heavily doped InGaZnO₄ (R3m) in which 3.1×10²¹ cerium atoms per cm³ replace 25% of the indium atoms, crystalline, separate Ga and Zn layers, periodic dopants (q = 0), undoped r2SCAN cell, w/o SOC by TASK on r2SCAN geometries (remark: not checked against measurements; dopant states pin the Fermi level, so the carrier count is an estimate) -> Fermi level above the conduction band edge (undoped host with as many electrons in rigid bands) 0.662 eV, density of states at the Fermi level (undoped host with as many electrons in rigid bands) 1.1e+21 per eV per cm³
O impurity at the Sigma 3 (112) symmetric tilt boundary about [11̄0] in bcc W, A = 0.74 nm² per solute by RPBE (remark: the same calculation in r2SCAN missed its lab check) -> segregation energy from an interstitial site in bulk W (negative if bound) (most stable site) -1.53 eV
alpha-quartz silica, interstitial N, charge 0, spin 1/2, about C1 symmetry, nucleus: Si with 3 O at 1.60 to 1.61 Å and 1 N at 1.74 Å, 2.41 Å from the atom with the most spin by hybrid DFT (HSE06) (remark: the isotropic part lacks core polarization) -> isotropic ²⁹Si hyperfine coupling a 17.0 MHz, axial ²⁹Si hyperfine coupling b (A∥ = a + 2b) 0.95 MHz
indium gallium zinc oxide (R3m), As-for-In substitution, ordered approximant, net defect charge +2 e by DFT (r2SCAN) -> distance from As to O (the 3 nearest O) 1.89 Å, stretching force constant between As and O (the 3 nearest O) 4.3 eV/Å², distance from As to O (the 4th to 6th nearest O) 1.90 Å, stretching force constant between As and O (the 4th to 6th nearest O) 3.5 eV/Å²
elementary step *HCl → *Cl + *H on Ir(111) by harmonic transition-state theory on RPBE//rev-vdW-DF2 (remark: the reactant is unbound in this method, so this means little) -> log10 of the forward rate constant in s⁻¹ (200 °C) 11.6, log10 of the forward rate constant in s⁻¹ (300 °C) 11.6, log10 of the forward rate constant in s⁻¹ (400 °C) 11.6
Si(100)-(2×1):H with one H on each dimer atom, etch step (*Ge)2(*GeH)SiF + HF(g) + H2O(g) → (*Ge)(*GeH)SiF2 + *GeH + H2O(g) (HF breaking the Si-Ge back bond, with H2O as the proton's relay; Ge in place of three of the site's Si neighbours), A = 1.18 nm² per surface cell by HSE06-D3(BJ)//r2SCAN+rVV10 (remark: not checked against measurements) -> co-adsorption energy of both molecules before reaction (negative if bound) -0.77 eV, reaction energy (from the separated reactants to the separated products) -0.53 eV, reaction energy (from the separated reactants to the adsorbed products, before desorption) -0.84 eV, desorption energy of the gaseous product 0.30 eV
SiO₂/Si₀.₇₅Ge₀.₂₅(110) strained to Si, Ge atom (bonded to 2 Si at 2.42 to 2.53 Å and 1 Ge at 2.47 Å; 2.0 Å from the defect's centre; 6.3 Å into the Si0.75Ge0.25 from the interface) at a Si vacancy (charge 0; 4.5 Å into the Si0.75Ge0.25 from the interface) in a stack by hybrid DFT (HSE06) (remark: one small model of the interface) -> intrinsic-atomic-orbital (IAO) charge of Ge (ground state) -0.07 e
amorphous InGaZnO_x (In/Ga/Zn molar ratio 1/2/1), Ga atom (neighbours O at 1.85, 1.92, 1.93 and 2.03 Å; H at 1.67 Å; nearest metal Zn at 2.84 Å; 1.67 Å from the defect) at interstitial H (charge -1; as H on metal; nearest metals Ga at 1.7 Å, Zn at 1.7 Å, Ga at 2.5 Å, Zn at 2.7 Å and Ga at 3.0 Å) by r2SCAN ΔSCF (remark: not checked against measurements; a learned potential made the glass; usually not the lowest form at this charge; includes a lasting rearrangement of the glass; without the cell's charged background, about 0.2 eV higher per unit of positive charge) -> core-level Ga 2p binding-energy shift (relative to its element's mean in the defect-free film) 0.14 eV
the reactant complex of the gas-phase insertion TaCl5 + SiH2 → Ta(SiH2Cl)Cl4, singlet by ωB97X-D3(BJ) -> entropy at 298 K and 1 bar relative to the separated reactants -146.4 J/(mol K), Ta-H distance (additional bond between the two reactants) 1.95 Å, Ta-H Mayer bond order (additional bond between the two reactants) 0.40, total Hirshfeld charge on the first reactant's atoms 0.05 e
single W adatom on clean ZrN(100), adsorbed without reacting with the surface by RPBE (remark: the same calculation in r2SCAN+rVV10 missed its lab check) -> binding energy against the free atom (positive if bound) 3.53 eV
gas-phase dissociation Se(OH)(OMe) → Se(OH) + OCH3 by r2SCAN-D4//ωB97X-D3(BJ) (remark: not checked against measurements) -> bond dissociation energy at 0 K 2.26 eV
SnO₂ (P42/mnm) with a substitutional hydrogen concentration of 1.1×10²¹ cm⁻³ (2.08% of the oxygen positions), regularly spaced neutral dopants, constrained to the pristine r2SCAN cell, no SO coupling by HSE06 on r2SCAN geometries (remark: this method missed its lab check) -> rise of the absorption edge (undoped host with as many electrons in rigid bands) 1.510 eV, optical effective mass (undoped host with as many electrons in rigid bands) 0.386 m_e, unscreened plasma energy (undoped host with as many electrons in rigid bands) 2.03 eV
Cu(111) under a methylated silica monolayer that faces it with 2 metal-bound oxygens and 2 hydroxyl groups per Si8O12 cell, a model of a low-k dielectric by DFT (r2SCAN) (remark: not checked against measurements; an idealized interface) -> energy gained as the hydroxylated monolayer bonds to the metal and releases H2 (positive if favorable) 0.097 J/m²
one Sn atom filling a monovacancy 4.6 Å beneath the Pt(111) surface by rev-vdW-DF2 -> height of Sn above the clean surface's top atoms -4.52 Å, displacement of Sn from the lattice site 0.06 Å, distance from Sn to the nearest Pt 2.79 Å, Bader charge of Sn 1.20 e, largest displacement of a host atom 0.08 Å
hydroxylated monoclinic HfO2(001), with 7.6 bridging OH per nm², Si atom (in C3H9Si; bonded to 3 C, and to O of the surface) of the adsorbed product of the step O-H* + SiMe3(NMe2) → O-SiMe3* + HNMe2, coverage 0.95 per nm² by HSE06 ΔSCF on r2SCAN+rVV10 geometries (remark: its lab check passed, but had no case like this; the product may have lower forms) -> core-level Si 2p3/2 binding energy (from the vacuum level of the adsorbate-free surface, calibrated to one measured line) 105.63 eV
4H-silicon carbide, B-for-C substitution, 4H polytype, charge 0, spin 1/2, on the quasi-cubic site of C, about C1 symmetry, nucleus: C with 4 Si at 1.87 to 1.89 Å, 3.07 Å from the atom with the most spin by PBEsol on HSE06 geometries -> isotropic ¹³C hyperfine coupling a 1.94 MHz, axial ¹³C hyperfine coupling b (A∥ = a + 2b) 2.85 MHz, net spin on the atom (in its Voronoi cell) 0.026 electrons